Calculated properties

crystal	space group	case	theory	on-site force constant of P (softest direction) [eV/Å²]	on-site force constant of P (intermediate direction) [eV/Å²]	on-site force constant of P (stiffest direction) [eV/Å²]
boron nitride	F4̄3m	Pᵢ defect, charge +1	DFT (PBEsol)	34.6	43.5	46.8